DFT results

Compound  Symmetry  Theory  Result
GaMnZn$_2$  No. 139  r2SCAN  average QTAIM charge of Mn 0.41 e; average QTAIM charge of Zn -0.10 e; average QTAIM charge of Ga -0.22 e
CsMnPuS$_3$  No. 63  r2SCAN+rVV10  electron effective mass 1.20 m0
Ba$_4$BrPSe$_2$  No. 10  r2SCAN+rVV10  ΔE$_{hull}$ 35 meV per atom; E$_{coh}$ 4.51 eV per atom; D$_{calc}$ 4.69 g cm⁻³
AgCuO$_4$V  No. 82  r2SCAN+U  average QTAIM charge of Ag 0.73 e; average QTAIM charge of Cu 1.23 e; average QTAIM charge of V 2.26 e; average QTAIM charge of O -1.05 e
Ti4Fe5Zn  P4/mmm  r2SCAN  V$_{zz}$ at the Zn nucleus -0.73 ×10²¹ V/m²; asymmetry parameter η of the Zn EFG tensor 0.00; absolute value of the nuclear quadrupole coupling constant of zinc 2.15 MHz; highest Zn NQR frequency 0.645 MHz
BiInTl  No. 187  r2SCAN+rVV10  N(E$_F$) 0.44 per eV per atom
O$_5$Pb$_3$Te  No. 36  r2SCAN+rVV10  electron effective mass 1.20 m0
C$_4$H$_{10}$N$_{12}$O$_2$  No. 9  r2SCAN+rVV10  electron effective mass 11.00 m0
Cs$_4$S$_{11}$Ta$_2$  No. 29  r2SCAN+rVV10  electron DOS effective mass 3.0 m0; effective density of states for electrons at T = 300 K 1.3e+20 cm^-3; E$_{CB2}$ − E$_{CB1}$ 0.00 eV; hole effective mass 13 m0; effective hole mass for density of states calculations 10 m0; effective density of states at the valence band edge at 300 K 8e+20 cm^-3
C$_9$H$_9$N$_5$O$_3$  No. 9  r2SCAN+rVV10  Pugh's ratio B/G 4.33; longitudinal sound velocity v$_L$ 3.78 km s⁻¹; transverse sound velocity 1.59 km s⁻¹; mean acoustic wave velocity 1.80 km s⁻¹; Debye temperature θ$_D$ 251 K; lower limit of lattice thermal conductivity 0.85 W/(m K)
Hf3Zr4TiN8  R-3m  r2SCAN  Hf 5d orbital occupancy per atom 2.3; centroid of the occupied Hf 5d PDOS (E$_F$ = 0) -4.93 eV; Zr 4d orbital occupancy per atom 2.5; centroid of the occupied Zr 4d PDOS (E$_F$ = 0) -4.22 eV; Ti 3d orbital occupancy per atom 2.5; centroid of the occupied Ti 3d PDOS (E$_F$ = 0) -3.44 eV
BiPd$_8$Sr$_3$  No. 160  r2SCAN  reflectivity for light of wavelength 450 nm 48 %; reflectivity for light of wavelength 550 nm 51 %; reflectivity for light of wavelength 633 nm 54 %; reflectivity for light of wavelength 650 nm 55 %
SSnZr$_3$  No. 62  r2SCAN  D(E$_F$) with spin-orbit interaction 0.40 per eV per atom
FrGdTe$_2$  No. 166  r2SCAN+rVV10 shifted to the HSE06 gap  calculated energy difference ΔE (absorption onset minus band gap) 0.47 eV; direct optical absorption onset E$_{onset}$ at 10 μm⁻¹ 2.70 eV; absorption coefficient at 589 nm from direct transitions 0.30 per μm; maximum theoretical PV efficiency for a 0.5-micrometer-thick absorber (direct absorption only) 14.3 %
Br$_6$K$_2$LaNa  No. 14  r2SCAN+rVV10  volume 34 A^3/atom
BCsLi$_2$S$_3$  No. 62  r2SCAN shifted to the HSE06 gap  direct optical absorption onset E$_{onset}$ at 1 μm⁻¹ 4.36 eV; calculated energy difference ΔE (absorption onset minus band gap) 0.22 eV; direct optical absorption onset E$_{onset}$ at 10 μm⁻¹ 4.64 eV; absorption coefficient at 589 nm from direct transitions 0.00 per μm; maximum theoretical PV efficiency for a 0.5-micrometer-thick absorber (direct absorption only) 0.0 %
TbDyCl3  C2/m  r2SCAN+rVV10 shifted to the HSE06 gap  principal refractive index at 589 nm (8° from a) 1.95; refractive index (589 nm, nearly ⊥ ab plane) 2.64; refractive index along the b axis at 589 nm 3.90
Au$_2$C$_3$N$_3$Sc$_8$  No. 164  r2SCAN  D(E$_F$) with spin-orbit interaction 0.40 per eV per atom
Sc4PdIn3  P4/mmm  r2SCAN  bulk modulus B$_0$ 78 GPa
Ba3Al2ZrO8  P-3m1  HSE06  calculated lowest direct bandgap 5.27 eV; calculated band gap including spin-orbit coupling 5.18 eV
KGaCl$_4$ (potassium tetrachlorogallate)  No. 52  r2SCAN+rVV10 shifted to the HSE06 gap  n (E ∥ a, λ = 589 nm) 1.68; refractive index along the b axis at 589 nm 1.67; refractive index along the c axis at 589 nm 1.67
AgBr$_4$K$_2$Tl  No. 63  r2SCAN+rVV10  mean K Bader volume 21.0 Å³; mean Tl Bader volume 34.0 Å³; mean Ag Bader volume 23.6 Å³; mean Br Bader volume 41.6 Å³
Ga$_2$InPd$_8$  No. 12  r2SCAN  Re(ε) at 633 nm -7.2; imaginary permittivity ε″ at 633 nm 17
La$_6$P$_2$S$_3$Sb  No. 12  r2SCAN+rVV10  centroid of the occupied Sb 5p PDOS (E$_F$ = 0) -2.27 eV; P 3p orbital occupancy per atom 3.8; centroid of the occupied P 3p PDOS (E$_F$ = 0) -2.60 eV; S 3p orbital occupancy per atom 4.6; centroid of the occupied S 3p PDOS (E$_F$ = 0) -4.41 eV